First-principles data

ScMoCr4 (F-43m), Co substituting for Cr, 6.25% Co | r²SCAN | lattice parameter along the a axis: 6.877 Å | average distance from the impurity site to the 6 nearest atoms: 2.450 Å | relative change in volume per atom: -0.543 %
TaWMoP₃ (R3), vanadium at the Ta position, 1 of 4 replaced | r²SCAN | lattice parameter along the a axis: 5.629 Å | lattice parameter c: 9.626 Å | average distance from the impurity site to the 6 nearest atoms: 2.417 Å | relative change in volume per atom: -1.319 %
InAl₂BN₄ (P4̄2m), Sc at the In position, 1 of 8 replaced | r²SCAN | lattice parameter along the a axis: 4.379 Å | lattice parameter c: 4.267 Å | average distance from the impurity site to the 4 nearest atoms: 2.026 Å | relative change in volume per atom: -0.180 %
Ba3ZrTi2O9 (Amm2), S substituting for O (next to 1 Ti), 1 in 18 | r²SCAN | lattice parameter along the a axis: 12.03 Å | cell parameter along the b axis: 5.972 Å | lattice parameter c: 6.005 Å | ⟨dNN⟩ at the dopant site: 2.347 Å | relative change in volume per atom: 4.318 %
NbCoAl₅ (P4/mmm) | r²SCAN | lattice parameter along the a axis: 4.032 Å | lattice parameter c: 6.519 Å | ρ: 4.493 g cm⁻³ | average nearest-neighbour interatomic distance: 2.516 Å | average distance d_avg from Nb to the 12 nearest atoms: 2.827 Å
CsRbTe (P4/nmm), Sb at the Te position, 1 of 8 replaced | r²SCAN (remark: doubtful: the run may have ended in a false, metastable or unconverged electronic or spin state) | lattice parameter along the a axis: 6.193 Å | lattice parameter c: 8.823 Å | average distance from the impurity site to the 8 nearest atoms: 3.847 Å
Ba₆Ge₂O (P2₁/c), F at the O position, 1 of 4 replaced | r²SCAN | lattice parameter along the a axis: 7.586 Å | cell parameter along the b axis: 8.236 Å | lattice parameter c: 13.34 Å | average distance from the impurity site to the 6 nearest atoms: 2.926 Å | relative change in volume per atom: 0.721 %
La₇Rh₃ (P6₃mc), Co at the Rh position, 1 of 12 replaced | r²SCAN | lattice parameter along the a axis: 10.06 Å | lattice parameter c: 6.649 Å | average distance from the impurity site to the 9 nearest atoms: 3.144 Å | relative change in volume per atom: -0.671 %
alpha-cristobalite GeO₂, P at the Ge position, 1 of 8 replaced | r²SCAN | lattice parameter along the a axis: 5.017 Å | lattice parameter c: 7.076 Å | average distance from the impurity site to the 4 nearest atoms: 1.542 Å | relative change in volume per atom: 0.858 %
BaMgAg (P4/nmm) | r²SCAN | lattice parameter along the a axis: 4.715 Å | lattice parameter c: 8.630 Å
ScTiCo2, (110) film, about 8 Å thick | GGA-PBEsol | lattice parameter along the a axis: 4.202 Å | cell parameter along the b axis: 6.181 Å | average nearest-neighbour interatomic distance: 2.457 Å | out-of-plane distance between the outermost atoms: 6.781 Å
γ′-Fe₃PtN, C at the N position, dopant: C, 12.5% | GGA-PBEsol | lattice parameter along the a axis: 3.799 Å | average distance from the impurity site to the 6 nearest atoms: 1.897 Å | relative change in volume per atom: 0.105 %